Computed values

At the rev-vdW-DF2 level, Ru(0001) with adsorbed C2 shows a net adsorbate charge (Bader partitioning of the electron density) of -0.96 e, an adsorption-induced work function change at a coverage of one adsorbate per 1.02 nm² of 0.12 eV and a top harmonic vibrational frequency of the adsorbed species of 1224 1/cm.